Calculated properties

r2SCAN meta-GGA gives Ti5AlSb2 [I4/mcm] an energy given off on taking up H2 of 1.10 eV per molecule and a mass that the first step takes up as H2 of 0.40 %.
Experiment gives ZnO2H2 (P212121) a formation enthalpy of -642 kJ/mol (298 K). r2SCAN+rVV10 gives ZnO2H2 [P2_12_12_1] a formation energy of -1.30 eV/atom.